DFT results

- Al2TeSe (space group P3m1), Zn substituting for Al (site 2 of 4), 1 in 16: r2SCAN+D3(BJ) a-axis lattice constant 3.934 Å, c 16.40 Å, mean distance between the dopant and its 4 nearest neighbours 2.507 Å, ΔV$_{atom}$/V$_{atom}$ -1.654 %
- CaCuAs(110) surface (space group I4$_1$md), t$_{film}$ = 4.3 Å: DFT (r2SCAN) mean NN distance 2.499 Å, slab thickness d between the centres of the outermost atoms 3.187 Å, shortest interatomic contact 2.270 Å
- ordered SrZr$_{0.5}$Ti$_{0.5}$O$_3$(100) surface (space group I4/m), t$_{film}$ = 11.2 Å: rigid-ion Morse (force field) surface energy σ 1.73 J m⁻²
- Ag$_3$SbSe$_3$ (space group R-3), Bi dopant on a Sb site, 1 out of 4: HISS+SOC theoretical largest energy gap near the Fermi level 1.137 eV, theoretical electronic gap between occupied and empty levels 1.137 eV